formula & system & method & remark & result \\
\hline
thermal ALD of Mo on Mo(110) using Mo(PF3)6 and NH3 & doses: 10 Pa for 2 s then 100 Pa for 10 s, with 5 s purges & a mean-field microkinetic model on rev-vdW-DF2 (worse than guessing on published processes) & this model missed its lab check; no growth of Mo, with solid MoN favoured; that may be false, as this functional puts deposition too far uphill & net Mo gain per ALD cycle at a substrate temperature of 100 °C 0.00 atoms/nm²; net Mo gain per ALD cycle at a substrate temperature of 200 °C 0.00 atoms/nm²; net Mo gain per ALD cycle at a substrate temperature of 300 °C 0.00 atoms/nm²; net Mo gain per ALD cycle at a substrate temperature of 400 °C 0.00 atoms/nm² \\
bond scission of adsorbed SiF3CH3 that gives CH3* and SiF3* on Si-terminated MoSi2(112) with the tetragonal crystal structure & - & r²SCAN+rVV10//rev-vdW-DF2 & the same calculation in rev-vdW-DF2 missed its lab check & activation energy (Ea) relative to the adsorbed reactant state 1.68 eV; transition-state energy relative to the gas-phase reactant 1.34 eV \\
F⁻ + WF3Cl2⁺ ion-pair channel of gas-phase WF4Cl2 under electron impact & - & r²SCAN-D4//ωB97X-D3(BJ) & not checked against measurements & reaction threshold energy from thermochemistry at 0 K 9.92 eV \\
GeH(GeH3)F-GeH3 + HF reaction in water (Ge-Ge cleavage, Ge cluster model) & extra explicit waters: 3, etchant: 1 M, mechanism: associative & PBE0-D3(BJ)/SMD//B3LYP-D4 & this method missed its lab check; the change with temperature is unreliable; ωB97M-V's barriers for Ge and SiGe are far above those from measured etch rates & log10 of the Eyring rate constant per bond (s⁻¹) at 80 °C and 1 M etchant -10.1 \\
neutral Cu atom interacting with a neutral Rh atom in vacuum & lowest-energy state found, with respect to the isolated atoms & scalar-relativistic LDA & not checked against measurements & potential energy of interaction with the atoms 0.7 Å apart 572.1 eV; potential energy of interaction with the atoms 0.8 Å apart 332.0 eV; potential energy of interaction with the atoms 0.9 Å apart 200.6 eV; potential energy of interaction with the atoms 1 Å apart 122.8 eV; potential energy of interaction with the atoms 1.1 Å apart 74.89 eV; potential energy of interaction with the atoms 1.2 Å apart 45.13 eV \\
gaseous AgCl & - & PBE0-D3(BJ) & - & R(Ag-Cl), central atom-ligand 2.289 Å; central Ag atomic charge from intrinsic atomic orbitals 0.62 e; QTAIM charge on the central Ag 0.56 e \\
Br in place of one Al atom in the top plane of the Al-terminated γ-TiAl(110) surface & indices of the four-atom cell & rev-vdW-DF2 & this method missed its lab check on pure metals & substitution energy of Br for Al (Br referenced to gas-phase HBr minus ½ H2, Al to solid Al) -0.45 eV; segregation energy ΔE_seg referenced to a like site 5.5 Å beneath the surface (negative values favour this site) -2.80 eV \\
amorphous In-Ga-Zn oxide (In:Ga:Zn = 1:4:1) & O atom (bonded to 4 Ga; 3.99 Å from the defect) at interstitial H (charge +1; as a hydroxyl; nearest metals Ga at 2.3 Å, Zn at 2.5 Å, Ga at 2.5 Å, Ga at 2.5 Å and Zn at 2.8 Å) & LAK on r²SCAN geometries & such values missed their lab check; a learned potential made the glass & ¹⁷O quadrupolar coupling constant C_Q -2.81 MHz \\